compound; space group; theory; result
Hf2Pd9Sb; P4/mmm; r²SCAN; "minimum Hf–Pd interatomic distance 2.79 Å; shortest Pd–Pd bond length 2.80 Å; minimum Pd–Sb interatomic distance 2.82 Å"
Sc2Mn3Ru; C2/m; r²SCAN; "rigidity modulus 53.3 GPa; elastic modulus 135 GPa; Poisson's ratio 0.27; crystal density 6.03 g/cm^3; bulk modulus of elasticity 95.3 GPa; universal anisotropy index A^U 0.48"
Ti2PdPtGa2; P-6m2; r²SCAN; "minimum Pd–Ga interatomic distance 2.52 Å; minimum Pt–Ga interatomic distance 2.52 Å; shortest Ti–Ti bond length 2.71 Å"
BaAlSn3; I4mm; r²SCAN; "tin 5p occupation number per atom 2.8; normalized first moment of the occupied Sn 5p projected density of states about E_F -2.93 eV"